First-principles data

α-CoO6V2 (space group C2/m) / r2SCAN+U / Neel temperature: 6.4 K / mean field temperature: 8.9 K / Curie Weiss temperature: 5.1 K / magnon bandwidth: 2.4 meV / fastest magnon speed: 0.33 km/s